Computed values

compound & theory & electron band mass [m_e] & experiment \\
\hline
wurtzite CdTe & PBEsol & 0.06 & CdTe (F-43m): electron mass = 0.11 m_e (density-of-states) \\